Computed values

* S substituting for Al at the Σ3 (111)[1$\bar{1}$0] symmetric tilt grain boundary in RuAl with the CsCl structure, one impurity atom per 0.62 nm²: RPBE (remark: not checked against measurements; the fracture surfaces are metastable) Rice-Wang change in work of separation per solute atom, solute left in its as-cleaved position (negative if embrittling) -1.45 eV
* Ag in the fcc-Cu Σ9(111)/($\bar{1}$$\bar{1}$5)[1$\bar{1}$0] asymmetric tilt GB, one impurity atom per 1.00 nm²: r2SCAN (remark: only its sign was checked against measurements) Rice-Wang ΔW$_{sep}$ per solute, most favorable free-surface site on either side of the fracture (< 0 embrittling) -0.33 eV, ΔW$_{sep}$ per unit area with the solute on its preferred fracture surface, at the most stable site -0.05 J m-2
* interstitial F at the Σ3 (112)[1-10] symmetric tilt grain boundary in fluorite CoSi2, one solute atom per 1.04 nm²: r2SCAN (remark: not checked against measurements; the fracture surfaces are metastable) Rice-Wang ΔW$_{sep}$ per solute, most favorable free-surface site on either side of the fracture (< 0 embrittling) -2.41 eV, ΔW$_{sep}$ per unit area with the solute on its preferred fracture surface, at the most stable site -0.37 J m-2, surface segregation energy from an interstitial site in bulk CoSi$_{2}$, solute at its most stable site on either fracture surface (negative if bound) -4.97 eV
* interstitial H at the coincidence interface of Si-terminated CoSi2(111) with two sheets of graphene, interfacial area of 1.10 nm² per solute, 3:7 surface-cell matching, rotated 10.9°, strains of 0.1% and 0.1% applied to the graphene: RPBE+D4 (remark: the same calculation in r2SCAN missed its lab check; an idealized interface, with no sites tried inside the graphene) Rice-Wang ΔW$_{sep}$ per solute, solute retained on the cleaved CoSi$_{2}$ surface (< 0 embrittling) -0.01 eV
* S at the Ta-terminated Cu(111)/B1-TaN(111) coincidence interface, one solute per 0.72 nm² of interface, lattice-matched at 13:9 surface cells with a 13.9° twist, mismatch strain of -2.3% and -2.3% taken up by TaN: PBEsol (remark: the same calculation in r2SCAN missed its lab check; an idealized interface, with no sites tried inside the TaN; the partner has distorted; the conductor would break within itself first) Rice-Wang ΔW$_{sep}$ per solute, solute retained on the cleaved TaN surface (< 0 embrittling) -3.31 eV
* H interstitial at the (113) twin boundary of C54-type TiSi$_{2}$, areal solute density 1/0.72 nm⁻², indices referred to a cell with a < b < c: PBEsol (remark: not checked against measurements; the fracture surfaces are metastable) Rice-Wang ΔW$_{sep}$ per solute, most favorable free-surface site on either side of the fracture (< 0 embrittling) -0.68 eV
* O at the coincidence-lattice interface between Cu(111) and Si-terminated 3C-SiC(111), one solute per 0.72 nm² of interface, lattice-matched at 13:9 surface cells with a 13.9° twist, mismatch strain of -1.4% and -1.4% taken up by SiC: r2SCAN (remark: this method missed its lab check; an idealized interface, with no sites tried inside the SiC; the conductor would break within itself first; includes a transfer of charge that parted faces wouldn't have) Rice-Wang ΔW$_{sep}$ per solute, solute retained on the cleaved SiC surface (< 0 embrittling) -1.45 eV, W$_{sep}$(segregated) − W$_{sep}$(clean) per unit area, solute on the SiC fracture surface -0.32 J m-2
* Sn at the Cu(111)/h-BN interface (coherent, 2 BN layers), one solute per 0.66 nm² of interface, lattice-matched at 1:1 surface cells with a 0° twist, mismatch strain of 0.7% and 0.7% taken up by BN: r2SCAN+rVV10 (remark: the same calculation in r2SCAN missed its lab check; an idealized interface, with no sites tried inside the BN; includes a transfer of charge that parted faces wouldn't have) Rice-Wang ΔW$_{sep}$ per solute, solute retained on the cleaved BN surface (< 0 embrittling) 3.57 eV, W$_{sep}$(segregated) − W$_{sep}$(clean) per unit area, solute on the BN fracture surface 0.87 J m-2
* Zr segregated at the Σ5 (210)[001] symmetric tilt grain boundary in bcc Mo, one impurity atom per 0.89 nm²: PBEsol (remark: only its sign in r2SCAN was checked against measurements) Rice-Wang change in work of separation per solute atom, solute left in its as-cleaved position (negative if embrittling) -0.37 eV
* P at the Σ7 (0001) twist grain boundary in hcp Ru, one solute atom per 1.33 nm²: RPBE (remark: only its sign in r2SCAN was checked against measurements) Rice-Wang ΔW$_{sep}$ per solute, most favorable free-surface site on either side of the fracture (< 0 embrittling) -1.42 eV
* N at the Σ11 (113)[1-10] symmetric tilt grain boundary in fcc Ir, one solute atom per 0.86 nm²: RPBE (remark: only its sign in r2SCAN was checked against measurements) Rice-Wang change in work of separation per solute atom, solute left in its as-cleaved position (negative if embrittling) -2.96 eV
* interstitial H at the coincidence interface of B20 CoSi(001) with Ta-terminated WC-type TaN(0001), one solute atom per 1.54 nm², matched at 8:21 surface cells, rotated by 0°, TaN strained by -0.5% and -1.5%: RPBE (remark: the same calculation in r2SCAN missed its lab check; an idealized interface, with no sites tried inside the TaN; the interface was relaxed in a higher electronic state; the host has moments that may be an artifact; the conductor would break within itself first) Rice-Wang ΔW$_{sep}$ per solute, solute retained on the cleaved TaN surface (< 0 embrittling) -1.31 eV